{"formula": "monoclinic Cs4Na3CaSbTe3", "sg": "C2/m, monoclinic", "case": "(001) slab", "xc": "band alignment in G0W0 (on r²SCAN's bands)", "quasiparticle ionisation energy (IE) from G_0W_0 [eV]": 3.06, "electron affinity from one-shot GW [eV]": 0.39}
{"formula": "rhombohedral Ga3Al2O6(AsO4)", "sg": "R-3, rhombohedral", "case": "(0001) slab", "xc": "band alignment in G0W0 (on r²SCAN's bands)", "quasiparticle ionisation energy (IE) from G_0W_0 [eV]": 11.18, "electron affinity χ of the lowest-energy surface from G_0W_0 [eV]": 6.38}
{"formula": "rhombohedral ZnGe4(AsO4)6", "sg": "R-3, rhombohedral", "case": "(0001) slab", "xc": "band alignment in G0W0 (on r²SCAN's bands)", "quasiparticle ionisation energy (IE) from G_0W_0 [eV]": 10.28, "electron affinity χ of the lowest-energy surface from G_0W_0 [eV]": 4.56}
{"formula": "Al4Sb2Te3", "sg": "Imm2", "case": "(110) surface", "xc": "band alignment in G0W0 (on r²SCAN's bands)", "quasiparticle ionisation energy (IE) from G_0W_0 [eV]": 5.93, "electron affinity χ of the lowest-energy surface from G_0W_0 [eV]": 3.89}
{"formula": "tetragonal trilithium phosphate (Li3PO4)", "sg": "I-42m, tetragonal", "case": "(110) slab", "xc": "G0W0@r²SCAN, with the vacuum from r²SCAN", "quasiparticle ionisation energy (IE) from G_0W_0 [eV]": 8.19, "electron affinity from one-shot GW [eV]": -1.64}
{"formula": "cubic Cs4AuI3", "sg": "Im-3m, cubic", "case": "(110) slab, against: Si", "xc": "band alignment in G0W0 (on r²SCAN's bands)", "quasiparticle ionisation energy (IE) from G_0W_0 [eV]": 6.16, "electron affinity from one-shot GW [eV]": 1.07, "electron barrier height Φe from silicon at the most stable surface calculated with G0W0 [eV]": 3.55, "VBO relative to Si (G_0W_0, lowest-energy facet, positive for a VBM below that of Si) [eV]": 0.23, "quasiparticle barrier height min(Φe, Φh) from Si at the G_0W_0 level [eV]": 0.23}
{"formula": "monoclinic uranyl selenate (UO2(SeO4))", "sg": "P21/c, monoclinic", "case": "(001) slab", "xc": "band alignment in G0W0 (on r²SCAN's bands)", "quasiparticle ionisation energy (IE) from G_0W_0 [eV]": 9.92, "electron affinity χ of the lowest-energy surface from G_0W_0 [eV]": 4.23}
{"formula": "trigonal TlGeAsO6", "sg": "P-31c, trigonal", "case": "(10-12) slab", "xc": "band alignment in G0W0 (on r²SCAN's bands)", "quasiparticle ionisation energy (IE) from G_0W_0 [eV]": 9.45, "electron affinity χ of the lowest-energy surface from G_0W_0 [eV]": 6.70}
{"formula": "trigonal In2Al2Si11C11O6", "sg": "P3m1, trigonal", "case": "(0001) slab", "xc": "band alignment in G0W0 (on r²SCAN's bands)", "quasiparticle ionisation energy (IE) from G_0W_0 [eV]": 9.39, "electron affinity χ of the lowest-energy surface from G_0W_0 [eV]": 6.43}
{"formula": "tetragonal RaBa3SrO(O2)4", "sg": "P4/nmm, tetragonal", "case": "(001) slab", "xc": "G0W0@r²SCAN, with the vacuum from r²SCAN", "quasiparticle ionisation energy (IE) from G_0W_0 [eV]": 5.84, "electron affinity from one-shot GW [eV]": 1.10}
{"formula": "rhombohedral Ta4Mo2Re2O23", "sg": "R32, rhombohedral", "case": "(0001) slab", "xc": "band alignment in G0W0 (on r²SCAN's bands)", "remark": "the crystal distorts in a learned potential", "quasiparticle ionisation energy (IE) from G_0W_0 [eV]": 9.40, "electron affinity χ of the lowest-energy surface from G_0W_0 [eV]": 7.10}
{"formula": "β-bismuth orthotantalate", "case": "(001) slab", "xc": "band alignment in G0W0 (on r²SCAN's bands)", "remark": "about 0.5 eV more on a face of like energy", "quasiparticle ionisation energy (IE) from G_0W_0 [eV]": 7.13, "electron affinity χ of the lowest-energy surface from G_0W_0 [eV]": 2.73}
{"formula": "monoclinic Hg3Cd4O6(OH)Cl", "sg": "P2/m, monoclinic", "case": "(001) slab", "xc": "band alignment in G0W0 (on r²SCAN's bands)", "remark": "the crystal distorts in a learned potential", "quasiparticle ionisation energy (IE) from G_0W_0 [eV]": 7.44, "electron affinity χ of the lowest-energy surface from G_0W_0 [eV]": 5.03}
{"formula": "V2W3O14", "sg": "P1", "case": "(001) surface", "xc": "band alignment in G0W0 (on r²SCAN's bands)", "quasiparticle ionisation energy (IE) from G_0W_0 [eV]": 9.77, "electron affinity χ of the lowest-energy surface from G_0W_0 [eV]": 6.72}
{"formula": "monoclinic K2Pb2Te3", "sg": "C2/c, monoclinic", "case": "(010) slab", "xc": "band alignment in G0W0 (on r²SCAN's bands)", "remark": "about 1.2 eV less on a face of like energy", "quasiparticle ionisation energy (IE) from G_0W_0 [eV]": 4.87, "electron affinity from one-shot GW [eV]": 3.43, "G0W0 driving force for oxygen evolution at pH 7 [eV]": -0.39, "min(HER margin, OER margin) at pH = 7 (G0W0, lowest-energy facet) [eV]": -0.39}
{"formula": "tetragonal Cs3TaP8", "sg": "I4/mcm, tetragonal", "case": "(101) slab", "xc": "band alignment in G0W0 (on r²SCAN's bands)", "remark": "about 1.0 eV less on a face of like energy", "quasiparticle ionisation energy (IE) from G_0W_0 [eV]": 5.33, "electron affinity χ of the lowest-energy surface from G_0W_0 [eV]": 2.91}
{"formula": "monoclinic BiGaHf2Ti4O16", "sg": "P2, monoclinic", "case": "(100) slab", "xc": "band alignment in G0W0 (on r²SCAN's bands)", "remark": "a learned potential puts a cut that couldn't be used 0.19 J/m² lower", "quasiparticle ionisation energy (IE) from G_0W_0 [eV]": 7.38, "electron affinity χ of the lowest-energy surface from G_0W_0 [eV]": 4.11}
{"formula": "Cs6ZnAs2Se", "sg": "R-3m", "case": "(0001) surface", "xc": "band alignment in G0W0 (on r²SCAN's bands)", "quasiparticle ionisation energy (IE) from G_0W_0 [eV]": 3.01, "electron affinity χ of the lowest-energy surface from G_0W_0 [eV]": 1.01}
{"formula": "rhombohedral As2Te2Se", "sg": "R-3m, rhombohedral", "case": "(0001) slab", "xc": "band alignment in G0W0 (on r²SCAN's bands)", "quasiparticle ionisation energy (IE) from G_0W_0 [eV]": 5.24, "electron affinity from one-shot GW [eV]": 4.57, "G0W0 valence band offset (hole barrier) from InP at the most stable surface [eV]": -0.74, "minimum carrier injection barrier from InP in G0W0 [eV]": -0.74, "G₀W₀ CBO vs. InP at the lowest-energy facet [eV]": -0.04}
{"formula": "Cs6ZnSb2Te", "sg": "R-3m", "case": "(0001) surface", "xc": "band alignment in G0W0 (on r²SCAN's bands)", "quasiparticle ionisation energy (IE) from G_0W_0 [eV]": 3.22, "electron affinity χ of the lowest-energy surface from G_0W_0 [eV]": 1.08}
{"formula": "PbGaF7", "sg": "C2/m", "case": "(010) surface", "xc": "band alignment in G0W0 (on r²SCAN's bands)", "quasiparticle ionisation energy (IE) from G_0W_0 [eV]": 13.32, "electron affinity χ of the lowest-energy surface from G_0W_0 [eV]": 8.50}
{"formula": "LiTlBa2Mg4W2O8(PO4)4", "sg": "C2", "case": "(001) surface", "xc": "G0W0@r²SCAN, with the vacuum from r²SCAN", "quasiparticle ionisation energy (IE) from G_0W_0 [eV]": 11.02, "electron affinity from one-shot GW [eV]": 6.30}